{"compound": "palladium zirconium telluride (PdZrTe3)", "space_group": "P21/m", "method": "r2SCAN+rVV10", "density of states at the Fermi level [per eV per atom]": 0.62}
{"compound": "strontium zinc tin germanide (Sr2Zn3SnGe4)", "space_group": "P-4m2", "method": "r2SCAN", "ΔHf [eV atom⁻¹]": -0.33}
{"compound": "intermetallic Sc2AgGa3", "space_group": "Fmmm", "method": "r2SCAN", "Sc-3d N(EF) per eV per Sc atom": 1.05, "Ag-4d N(EF) per eV per Ag atom": 0.10, "Ga-4s N(EF) per eV per Ga atom": 0.019, "Ga-4p N(EF) per eV per Ga atom": 0.28}
{"compound": "thulium cobalt germanide (Tm2CoGe2)", "space_group": "C2/m", "method": "r2SCAN", "mean atoms-in-molecules (AIM) charge on Tm [e]": 1.53, "mean atoms-in-molecules (AIM) charge on Co [e]": -0.74, "mean atoms-in-molecules (AIM) charge on Ge [e]": -1.16}
{"compound": "actinium copper thorium nitride (AcCuTh2N4)", "space_group": "Cmcm", "method": "r2SCAN", "ΔHf [eV atom⁻¹]": -1.42}
{"compound": "intermetallic YAuGa", "space_group": "Imm2", "method": "r2SCAN", "B0 [GPa]": 100}
{"compound": "Na5TaS4Cl2", "space_group": "Amm2", "method": "r2SCAN+rVV10", "V/N [Å³/atom]": 24.9}
{"compound": "Cd2Mn(PO4)2", "space_group": "P-1", "method": "r2SCAN+U", "electron effective mass at 8° from [101] [m_0]": 0.40, "electron effective mass at 10° from [11−1] [m_0]": 0.44, "electron effective mass at 13° from [1−10] [m_0]": 0.48}
{"compound": "intermetallic Pu2RuPb", "space_group": "P4/mmm", "method": "r2SCAN", "electric field gradient Vzz at Ru [×10²¹ V/m²]": 5.08, "ηQ(Ru)": 0.81, "magnitude of e²qQ/h at the Ru site [MHz]": 56.5, "highest-frequency Ru NQR line [MHz]": 15.4, "electric field gradient Vzz at Pb [×10²¹ V/m²]": -46.4, "ηQ(Pb)": 0.06}
{"compound": "intermetallic FeCo3", "space_group": "P4/nmm", "method": "r2SCAN", "spectral position of the reflectivity minimum [nm]": 560, "reflectivity at the dip wavelength [%]": 48}
{"compound": "strontium magnesium zinc silicide (SrMgZnSi2)", "space_group": "I-4m2", "method": "r2SCAN", "V/N [Å³/atom]": 20.6}
{"compound": "intermetallic Ba4Zn3Bi8", "space_group": "P-4m2", "method": "r2SCAN+rVV10", "mean atoms-in-molecules (AIM) charge on Ba [e]": 1.24, "mean atoms-in-molecules (AIM) charge on Zn [e]": 0.15, "mean atoms-in-molecules (AIM) charge on Bi [e]": -0.68}
{"compound": "Hg3GaI", "space_group": "P1", "method": "r2SCAN+rVV10", "ρλ along the worst axis [×10⁻¹⁶ Ω m²]": 116}
{"compound": "intermetallic Ni2PtCu5", "space_group": "I4/mmm", "method": "r2SCAN", "mean atoms-in-molecules (AIM) charge on Ni [e]": -0.04, "mean atoms-in-molecules (AIM) charge on Pt [e]": -0.68, "mean atoms-in-molecules (AIM) charge on Cu [e]": 0.15}
{"compound": "calcium gold zinc silicide (Ca2Au3ZnSi4)", "space_group": "P-4m2", "method": "r2SCAN", "spectral position of the reflectivity minimum [nm]": 690, "reflectivity at the dip wavelength [%]": 41}
{"compound": "Cs2V4O9", "space_group": "P42/m", "method": "r2SCAN+U", "B/G": 2.17, "vl [km/s]": 4.12, "transverse elastic wave velocity vt [km/s]": 2.20, "average speed of sound [km/s]": 2.46, "θD [K]": 286, "κph,min [W m⁻¹ K⁻¹]": 0.72}